compound  space group  system  functional  remark  result
Ge  -  substitutional N impurity adjacent to an interstitial O atom  HSE  -  transition level above valence band (+1/0) 0.22 eV; transition level below conduction band (+1/0) 0.53 eV; transition level above valence band (0/-1) 0.35 eV; transition level below conduction band (0/-1) 0.39 eV
CuNbO3  C2/m, no. 12  O vacancy, site 4i at 0.13 0 0.44  HSE  further charges may be stable  transition level above valence band (+2/0) 1.44 eV; transition level below conduction band (+2/0) 0.76 eV
cubic Y2O3  Ia-3  Ca on Y's site next to Si on Y's site  r²SCAN  -  transition level above valence band (+1/0) 0.35 eV; transition level above valence band (0/-2) 4.25 eV
ThNI  P4/nmm  O on I's site  r2SCAN+rVV10 with HSE06 band edges  -  transition level above valence band (+1/-1) 1.00 eV; transition level below conduction band (+1/-1) 2.72 eV
CsAgO  I4/mmm, no. 139  Sm atom occupying an Ag lattice site  r2SCAN+rVV10 with HSE06 band edges  further charges may be stable; 4f levels left out  transition level above valence band (+2/+1) 1.33 eV; transition level below conduction band (+2/+1) 1.42 eV; transition level above valence band (+1/0) 2.21 eV; transition level below conduction band (+1/0) 0.53 eV
GaAlO3  R32, no. 155  native O interstitial  r2SCAN with HSE06 band edges  further charges may be stable  transition level above valence band (+1/0) 1.45 eV; transition level below conduction band (+1/0) 4.57 eV; transition level above valence band (0/-2) 3.88 eV; transition level below conduction band (0/-2) 2.15 eV
Ge7Si25  P1, no. 1  Ga atom occupying a Ge lattice site, site 1a at 1.0 0.99 0.25  r2SCAN with HSE06 band edges  -  transition level above valence band (0/-1) 0.03 eV; transition level below conduction band (0/-1) 1.03 eV
MgCdZn2Te4  I-42m  Li on Cd's site  HSE  further charges may be stable  transition level above valence band (0/-1) 0.07 eV; transition level below conduction band (0/-1) 2.17 eV